monoclinic HfO2(10-1) on top of Mo(110); r²SCAN+rVV10 (remark: this method missed its lab check); out-of-plane static εr of the film 16.2
orthorhombic SrZrO3(001) on top of Ni(110); r²SCAN+rVV10 (remark: it rests on a soft mode; this method missed its lab check); out-of-plane static εr of the film 31.7
YOF(0001) on top of Cu(111); r²SCAN+rVV10 (remark: this method missed its lab check); out-of-plane static εr of the film 11.3
SiO2 on top of 4H-SiC(0001); r²SCAN+rVV10 (remark: not checked against measurements); out-of-plane static εr of the film 3.93
ZnGa2O4(100) on top of Pd(100); r²SCAN+rVV10 (remark: this method missed its lab check); out-of-plane static εr of the film 10.5
BaZrO3(100) on top of Ti(10-10); r²SCAN+rVV10 (remark: it rests on a soft mode; this method missed its lab check); out-of-plane static εr of the film 48.6
CaZrO3(001) on top of Nb(110); r²SCAN+rVV10 (remark: this method missed its lab check); out-of-plane static εr of the film 28.5
P42/mnm MgF2(100) on P42/mnm RuO2(100); r²SCAN+rVV10 (remark: this method missed its lab check); out-of-plane static εr of the film 5.33